{"formula": "bare Ru(0001) vs. methylated amorphous SiO₂ standing in for SiOCH, σ(Si-CH₃) = 2.8 nm⁻², σ(OH) = 1.4 nm⁻²", "case": "initial uptake of (2,4-dimethylpentadienyl)(ethylcyclopentadienyl)ruthenium after the inhibitor trimethoxy(propyl)silane (100 Pa; a full layer wherever it stays), 10 Pa precursor partial pressure", "xc": "transition-state theory on r2SCAN+rVV10 (no better than guessing on published processes)", "remark": "this method missed its lab check on sticking probabilities; first steps on ideal surfaces, not a film's selectivity; one patch of a glass that a learned potential made; the limits are for a further step that takes 1 s or no time; the slab may have a lower form; this approach missed its lab check on selectivity; uptake on Ru(0001) may be too high; uptake on SiOCH may be too low", "lower bound on log10(r_uptake on Ru(0001) / r_uptake on SiOCH) at 150 °C": -5.9, "upper bound of log_10(r_Ru(0001)/r_SiOCH), r = uptake rate, at 150 °C": -4.4}